Calculated properties

## HfO2 (space group Pca21), Si on Hf's site next to Ta on Hf's site, charge -2, spin 1/2, about C1 symmetry, nucleus: Hf with 7 O at 2.01 to 2.38 Å, 3.36 Å from the atom with the most spin
PBEsol on HSE06 geometries results
remark: hardly checked against measurements for such a metal; the electron may be partly the host's own; the isotropic part lacks core polarization
¹⁷⁷Hf Fermi contact hyperfine interaction: 8.38 MHz
¹⁷⁷Hf anisotropic hyperfine parameter b (A∥ = a + 2b): 0.26 MHz

## HfSiO4 (space group I41/amd), Al on Si's site next to F on O's site, charge -1, spin 1/2, about Cs symmetry, nucleus: Hf with 7 O at 2.14 to 2.32 Å and 1 F at 2.23 Å, with the most spin
PBEsol on HSE06 geometries results
remark: hardly checked against measurements for such a metal; this charge is never the stable one; the orbital term is left out, and may be large; the isotropic part lacks core polarization
¹⁷⁷Hf Fermi contact hyperfine interaction: -63.2 MHz
¹⁷⁷Hf anisotropic hyperfine parameter b (A∥ = a + 2b): -14.4 MHz

## ordered Hf0.5Zr0.5O2 (space group Pc), C–Al complex (CO–AlZr), polar orthorhombic phase, Hf and Zr in alternate (001) planes, charge 0, spin 1/2, on the O site with 1 Hf and 2 Zr at a mean 2.11 Å, about C1 symmetry, nucleus: Hf with 7 O at 2.09 to 2.24 Å, 3.11 Å from the atom with the most spin
DD-PBE0 on HSE06 geometries results
remark: the isotropic part lacks core polarization
¹⁷⁷Hf Fermi contact hyperfine interaction: 22.0 MHz
¹⁷⁷Hf anisotropic hyperfine parameter b (A∥ = a + 2b): 1.30 MHz